Task: estimate the DFT (r2SCAN) result for tantalum trialuminide (I4/mmm) (D0₂₂, shear on (001) along [010] at 4 GPa confining pressure, other stresses relaxed, stress and strain zeroed at the hydrostatic state).
Answer: enthalpy change on shearing to 1.4% strain at constant pressure 1.2 meV atom⁻¹, enthalpy change on shearing to 3.5% strain at constant pressure 7.4 meV atom⁻¹, enthalpy change on shearing to 7% strain at constant pressure 29.1 meV atom⁻¹, enthalpy change on shearing to 10.5% strain at constant pressure 63.9 meV atom⁻¹, enthalpy change on shearing to 14% strain at constant pressure 110.1 meV atom⁻¹ and enthalpy change on shearing to 17.5% strain at constant pressure 165.0 meV atom⁻¹

Q: What does DFT (r2SCAN) give for ruthenium monosilicide (Pm-3m) (stretched along [100] with all other stress components relaxed to a constant 2 GPa hydrostatic tension, stress and strain in excess of their hydrostatic values) (remark: past the first instability in r2SCAN)?
A: The enthalpy change ΔH at a tensile strain of 8.8% is 110.0 meV atom⁻¹, the enthalpy change ΔH at a tensile strain of 10% is 136.6 meV atom⁻¹, the enthalpy change ΔH at a tensile strain of 10.9% is 156.4 meV atom⁻¹, the enthalpy change ΔH at a tensile strain of 12.5% is 189.8 meV atom⁻¹ and the enthalpy change ΔH at a tensile strain of 15% is 240.3 meV atom⁻¹.

Task: estimate the DFT (r2SCAN) result for CoAl (Pm-3m) (under a constant hydrostatic pressure of 8 GPa, in tension along [111], other stresses relaxed, stress and strain counted from the hydrostatic state) (remark: run without spin, though a magnetic state lies lower at the highest stress).
Answer: enthalpy change ΔH at a tensile strain of 1% 1.3 meV atom⁻¹, enthalpy change ΔH at a tensile strain of 2.5% 8.3 meV atom⁻¹, enthalpy change ΔH at a tensile strain of 5% 31.2 meV atom⁻¹, enthalpy change ΔH at a tensile strain of 7.5% 65.4 meV atom⁻¹, enthalpy change ΔH at a tensile strain of 10% 108.2 meV atom⁻¹ and enthalpy change ΔH at a tensile strain of 12.5% 157.3 meV atom⁻¹

Task: estimate the DFT (r2SCAN) result for gallium antimonide (F-43m) (pulled along [100] under a steady isostatic pressure of 4 GPa, otherwise free to deform, stress and strain zeroed after pressurization).
Answer: enthalpy change ΔH at a tensile strain of 1% 0.6 meV atom⁻¹, enthalpy change ΔH at a tensile strain of 2.5% 3.7 meV atom⁻¹, enthalpy change ΔH at a tensile strain of 5% 14.8 meV atom⁻¹, enthalpy change ΔH at a tensile strain of 7.5% 33.7 meV atom⁻¹, enthalpy change ΔH at a tensile strain of 10% 60.2 meV atom⁻¹ and enthalpy change ΔH at a tensile strain of 12.5% 94.1 meV atom⁻¹